PBE gives a (1 1 0)-oriented surface of tetragonal InLiO (space group P4/mmm) (6.2 Å film) a work function Φ of 3.77 eV.
Experimentally, VB2 (P6/mmm) has a work function of 3.95 eV (thermionic emission). r2SCAN predicts that the (11-20) surface of AlB2-type VB2 (space group P6/mmm) (6.0 Å film) has a work function Φ of 5.37 eV.
LDA predicts that a (1 1 0)-oriented surface of tetragonal KNaAu2 (space group P4/mmm) (5.3 Å film) has a work function Φ of 3.20 eV.
rev-vdW-DF2 gives a (11-20)-oriented surface of rhombohedral LaY (space group R3m) (3.7 Å film) a work function Φ of 2.86 eV.